Calculated properties

Ta3Nb5Pt2 (Amm2) was studied in r2SCAN, where its average bond length from Nb to its 14 closest atoms equals 3.033 angstrom.
TaNb3Pt (Cmmm, #65) was studied in r2SCAN, where its average bond length from Nb to its 14 closest atoms equals 3.027 angstrom.
Ta3Nb5Au2 (Amm2, #38) was studied in r2SCAN, where its average bond length from Nb to its 14 closest atoms equals 3.043 angstrom.
Ta3NbRu2 (Amm2, #38) was studied in r2SCAN, where its average bond length from Nb to its 14 closest atoms equals 2.966 angstrom.